Calculated properties

According to r2SCAN-D4//ωB97X-D3(BJ), the gas-phase dissociative ionization e⁻ + TeH(SMe) → TeH⁺ + SMe + 2 e⁻ (remark: not checked against measurements) has a thermochemical threshold energy at 0 K of 11.07 eV.
According to PBEsol on rescaled r2SCAN geometries, a freestanding (100) thin film (t = 0.85 nm) of titanium nitride (space group Fm-3m) (4 atomic layers, 300 K, current along [001]) (remark: not checked against measurements) has a ballistic conductance per width (Fermi level shifted by -0.2 eV) of 10.1 G₀/nm, a ballistic conductance per width (Fermi level shifted by -0.1 eV) of 10.5 G₀/nm, a ballistic conductance per width (Fermi level shifted by +0.1 eV) of 13.5 G₀/nm and a ballistic conductance per width (Fermi level shifted by +0.2 eV) of 14.2 G₀/nm.